DFT results

According to r²SCAN+rVV10, NaTl2In3Cl6 (C2/m) has a splitting of the top two valence bands of 0.55 eV.
According to HSE, Rb2TlCd2Br7 (I4/mmm) has a calculated band gap of 2.75 eV.
According to r²SCAN, TiCoSi (P2_1/m) has a volume magnetization μ_0M of 0.003 T and a spin polarisation at the Fermi level of -6 %.
At the r²SCAN level, Ca2NbIr4Ge3 (P-4m2) shows a formation energy per atom of -0.70 eV atom⁻¹.
At the r²SCAN level, V7Rh6 (R-3m) shows an orbital-resolved DOS at E_F for V 3d (eV⁻¹ per V atom) of 0.95 and an orbital-resolved DOS at E_F for Rh 4d (eV⁻¹ per Rh atom) of 0.39.
According to r²SCAN, Zr4InGe (P4/mcc) has an optical absorption per unit volume of a small spherical particle in water between 400 and 700 nm of 18 μm²/μm³ and an optical absorption per unit volume of a small spherical particle in water between 700 and 1350 nm of 5.6 μm²/μm³.
According to r²SCAN, BaMg9Au3 (C2/m) has an electric field gradient (EFG) V_zz at barium nuclei of 3.41 ×10²¹ V/m², an asymmetry parameter of the electric field gradient at Ba of 0.34, a magnitude of the Ba quadrupole coupling constant of 19.4 MHz and a highest nuclear quadrupole resonance frequency of barium of 9.91 MHz.
According to r²SCAN, BaSc2F8 (C2) has an electric field gradient (EFG) V_zz at barium nuclei of -3.14 ×10²¹ V/m², an asymmetry parameter of the electric field gradient at Ba of 0.50, a magnitude of the Ba quadrupole coupling constant of 17.9 MHz, a highest nuclear quadrupole resonance frequency of barium of 9.34 MHz, an electric field gradient (EFG) V_zz at scandium nuclei of -1.80 ×10²¹ V/m² and an asymmetry parameter of the electric field gradient at Sc of 0.83.